BaLa2SnO6 (R3), +3% uniaxial strain along [0001], other dimensions held / r²SCAN+SOC / strain energy Es: 4.646 meV/atom / tension-positive uniaxial stress: 2.909 GPa
ordered Ba0.5Sr2.5SiO5 (Fmm2), -2.4% biaxial strain parallel to (001) / PET-OMAD-S (machine-learned potential) / strain energy Es: 8.600 meV/atom / ⟨σ∥⟩ (tension positive): -4.096 GPa
In2Ga2As3Sb (P3m1), -0.8% uniaxial strain along [1-100] / PET-OMAD-S (machine-learned potential) / strain energy Es: 0.312 meV/atom / tension-positive uniaxial stress: -0.465 GPa
Al2BP3 (P3m1), uniaxially strained by +2% along [0001] / PET-OMat-S (machine-learned potential) / strain energy Es: 4.205 meV/atom / tension-positive uniaxial stress: 3.835 GPa
Ga6P2As3Sb (P-4m2), +3% biaxial strain parallel to (001) / GFN1-xTB (tight binding) / strain energy Es: 11.01 meV/atom / ⟨σ∥⟩ (tension positive): 2.324 GPa
CuGaSeTe (I212121), +2.4% biaxial strain parallel to (100) / DFT (PBEsol) / strain energy Es: 6.327 meV/atom / ⟨σ∥⟩ (tension positive): 1.709 GPa
TiNiGe (Pnma), -1.5% biaxial strain parallel to (001) / DFT (PBEsol) / strain energy Es: 5.995 meV/atom / ⟨σ∥⟩ (tension positive): -4.824 GPa
CdBeSSe (Pmn21), +2.4% biaxial strain in the (001) plane / r2SCAN meta-GGA / strain energy Es: 9.849 meV/atom / ⟨σ∥⟩ (tension positive): 3.053 GPa